Computed values

monoclinic ZrO2 in P21/c, La on Zr's site next to N on O's site, charge +1, spin 1/2, on the O site with 3 Zr at a mean 2.09 Å, about C1 symmetry, nucleus: Zr with 7 O at 2.04 to 2.31 Å, 3.15 Å from the atom with the most spin by r2SCAN on HSE06 geometries -> quadrupole coupling eQVzz/h of ⁹¹Zr -36.7 MHz, net spin on the atom (in its Voronoi cell) 0.012 electrons
HfZrO4 (hafnium zirconium oxide) in Pc, monoclinic, La_Hf-V_O complex, polar orthorhombic phase, Hf and Zr in alternate (001) planes, charge +2, spin 1/2, on the O site with 2 Hf and 1 Zr at a mean 2.11 Å, about C1 symmetry, nucleus: Zr with 7 O at 2.05 to 2.23 Å, 3.16 Å from the atom with the most spin by r2SCAN on HSE06 geometries (remark: the defect's images may have set the spin's place) -> quadrupole coupling eQVzz/h of ⁹¹Zr 16.0 MHz, net spin on the atom (in its Voronoi cell) -0.005 electrons
ZrSiO4 in I41/amd, Al on Si's site next to interstitial H, charge +1, spin 1/2, about C1 symmetry, nucleus: Zr with 8 O at 2.06 to 2.32 Å, 2.23 Å from the atom with the most spin by r2SCAN on HSE06 geometries -> quadrupole coupling eQVzz/h of ⁹¹Zr -20.6 MHz, net spin on the atom (in its Voronoi cell) -0.012 electrons
o-HfO2 in Pca21, orthorhombic, point defect Zr_Hf, charge -1, spin 1/2, about C1 symmetry, nucleus: Zr with 7 O at 2.10 to 2.29 Å, part of the defect and with the most spin by r2SCAN on HSE06 geometries (remark: not checked against measurements; the electron may be partly the host's own) -> quadrupole coupling eQVzz/h of ⁹¹Zr 31.1 MHz
beta-Ga2O3 in C2/m, monoclinic, Zn_Ga-Zr_Ga complex, charge +1, spin 1/2, on the Ga site with 4 O at a mean 1.84 Å and the Ga site with 6 O at a mean 2.00 Å, about C1 symmetry, nucleus: Zr with 6 O at 1.97 to 2.21 Å, part of the defect, 4.67 Å from the atom with the most spin by DD-PBE0 on HSE06 geometries -> quadrupole coupling eQVzz/h of ⁹¹Zr -43.1 MHz, net spin on the atom (in its Voronoi cell) 0.000 electrons
α-quartz SiO2 in P3221, trigonal, Zr_Si-Cu_i complex, charge +2, spin 1/2, about C1 symmetry, nucleus: Zr with 4 O at 1.88 to 2.06 Å, part of the defect, 3.0 Å from the atom with the most spin by DD-PBE0 on HSE06 geometries (remark: not checked against measurements) -> quadrupole coupling eQVzz/h of ⁹¹Zr -81.6 MHz
AlN (aluminum nitride), Zr_Al-Zr_Al complex, charge +1, spin 1/2, about Cs symmetry, nucleus: Zr with 4 N at 2.04 to 2.09 Å, part of the defect and with the most spin, mean of 2 alike by PBEsol on HSE06 geometries (remark: not checked against measurements) -> quadrupole coupling eQVzz/h of ⁹¹Zr 31.9 MHz